Li5TiN3 [Imm2]
functional: r2SCAN
computed minimum direct energy gap: 3.64 eV

Y2Pd3Te3 [Cc]
functional: HSE06
computed minimum direct energy gap: 1.28 eV

InZn<sub>2</sub>NaS<sub>4</sub> [R-3m]
functional: HSE06
computed minimum direct energy gap: 3.25 eV

NbPbTl<sub>3</sub>O<sub>5</sub> [Cm]
functional: HSE06
computed minimum direct energy gap: 2.66 eV

BiCaO<sub>2</sub>I [P2<sub>1</sub>/m]
functional: HSE06
computed minimum direct energy gap: 4.28 eV

ordered K<sub>0.5</sub>Na<sub>0.5</sub>VO<sub>3</sub> [C2/c]
functional: r2SCAN+rVV10
computed minimum direct energy gap: 3.63 eV

Na3VCl6 [P63/mcm]
functional: HSE06
computed minimum direct energy gap: 3.16 eV

ZnLuKSe<sub>3</sub> [Cmcm]
functional: HSE06
computed minimum direct energy gap: 3.13 eV

Cd<sub>3</sub>LiCsS<sub>4</sub> [R3m]
functional: HSE06
computed minimum direct energy gap: 2.39 eV

Cs2CaYBr6 [R3m]
functional: HSE06
computed minimum direct energy gap: 1.35 eV

TiHgTl<sub>2</sub>Se<sub>4</sub> [I-42m]
functional: HSE06
computed minimum direct energy gap: 1.95 eV

In3SbAs2 [Imm2]
functional: HSE06
computed minimum direct energy gap: 0.13 eV

(C12H8Cl)Cl [P-1]
functional: r2SCAN+D4
computed minimum direct energy gap: 2.79 eV

K2LiCuTe2 [P-4m2]
functional: HSE06
computed minimum direct energy gap: 2.23 eV

Ba<sub>3</sub>TeF<sub>4</sub> [P4/mmm]
functional: HSE06
computed minimum direct energy gap: 3.34 eV

NbI<sub>2</sub>Br<sub>2</sub> [C2/m]
functional: HSE06
computed minimum direct energy gap: 0.79 eV